DFT results

According to r²SCAN, InLuN2 (P3m1) (temperature: 300) has a c-axis κ_lat at 300 K from first-principles Boltzmann transport (r²SCAN) of 13.47 W m-1 K-1.
At the r²SCAN level, SnGa2ZnN4 (Pmn21) (temperature: 300) shows a c-axis κ_lat at 300 K from first-principles Boltzmann transport (r²SCAN) of 70.23 W m-1 K-1.
According to r²SCAN, Cu2SiTe3 (Pnnm) (temperature: 300) has a c-axis κ_lat at 300 K from first-principles Boltzmann transport (r²SCAN) of 2.06 W m-1 K-1.
At the r²SCAN level, Hf8AgNdCa2Ba4O24 (Pm) (temperature: 300) shows a c-axis κ_lat at 300 K from first-principles Boltzmann transport (r²SCAN) of 2.02 W m-1 K-1.
At the r2SCAN+rVV10 level, BaSe2 (C2/c) (temperature: 300) shows a c-axis κ_lat at 300 K from first-principles Boltzmann transport (r²SCAN) of 2.22 W m-1 K-1.
According to r²SCAN, La3Au3Bi3As (R3c) (temperature: 300) has a c-axis κ_lat at 300 K from first-principles Boltzmann transport (r²SCAN) of 1.14 W m-1 K-1.
At the r2SCAN+rVV10 level, MgSb2 (I4122) (temperature: 300) shows a c-axis κ_lat at 300 K from first-principles Boltzmann transport (r²SCAN) of 4.23 W m-1 K-1.
At the r²SCAN level, BiYTeO6 (P212121) (temperature: 300) shows a c-axis κ_lat at 300 K from first-principles Boltzmann transport (r²SCAN) of 1.77 W m-1 K-1.
At the r²SCAN level, Zn2O4Te (P213) (temperature: 300) shows a c-axis κ_lat at 300 K from first-principles Boltzmann transport (r²SCAN) of 1.44 W m-1 K-1.
At the r2SCAN+rVV10 level, CuRbSe4 (P212121) (temperature: 300) shows a c-axis κ_lat at 300 K from first-principles Boltzmann transport (r²SCAN) of 0.44 W m-1 K-1.
At the r2SCAN+rVV10 level, CdMgSb4 (F222) (temperature: 300) shows a c-axis κ_lat at 300 K from first-principles Boltzmann transport (r²SCAN) of 2.91 W m-1 K-1.
At the r2SCAN+rVV10 level, AlBe2CuTe4 (I-4) (temperature: 300) shows a c-axis κ_lat at 300 K from first-principles Boltzmann transport (r²SCAN) of 18.05 W m-1 K-1.
According to r²SCAN, chalcopyrite magnesium silicon arsenide (temperature: 300) has a c-axis κ_lat at 300 K from first-principles Boltzmann transport (r²SCAN) of 21.49 W m-1 K-1.
At the r2SCAN+rVV10 level, Si2AsP (R3m) (temperature: 300) shows a c-axis κ_lat at 300 K from first-principles Boltzmann transport (r²SCAN) of 3.86 W m-1 K-1.
At the r2SCAN+rVV10 level, Be3GeP2Te2 (P-4m2) (temperature: 300) shows a c-axis κ_lat at 300 K from first-principles Boltzmann transport (r²SCAN) of 29.34 W m-1 K-1.
According to r²SCAN, ZnSi2S (R3m) (temperature: 300, grain: 20) has a c-axis κ_lat at 300 K from first-principles Boltzmann transport (r²SCAN) of 17.28 W m-1 K-1.